We ran r²SCAN on diffusion of magnesium along the Σ5 (210)[001] symmetrical tilt grain boundary in body-centered cubic molybdenum (remark: this method missed its lab check) and found that its segregation energy referenced to the solute's lowest-energy site in bulk Mo (negative values favor segregation) is -0.64 eV.